gaseous TeH(tBu), name: (tert-butyl)hydridotellurium
functional: binary-encounter-Bethe (BEB) theory on G0W0 levels//ωB97X-D3(BJ)
remark: not checked against measurements
electron kinetic energy at the ionisation cross-section peak (E_peak): 64 eV

gaseous SiMeCl2, name: dichloro(methyl)silicon
functional: binary-encounter-Bethe (BEB) theory on G0W0 levels//ωB97X-D3(BJ)
remark: not checked against measurements
electron kinetic energy at the ionisation cross-section peak (E_peak): 66 eV

gaseous NFBr2, name: dibromofluoroamine
functional: binary-encounter-Bethe (BEB) theory on G0W0 levels//ωB97X-D3(BJ)
remark: not checked against measurements
electron kinetic energy at the ionisation cross-section peak (E_peak): 74 eV

gaseous AsF2, name: arsenic difluoride
functional: binary-encounter-Bethe (BEB) theory on G0W0 levels//ωB97X-D3(BJ)
remark: not checked against measurements
electron kinetic energy at the ionisation cross-section peak (E_peak): 94 eV